Simulation summary

With PBEsol, we obtain for Cd3SSe3Sn2Te [No. 8] a hole effective mass (harmonic mean over directions) of 1.199 m_e.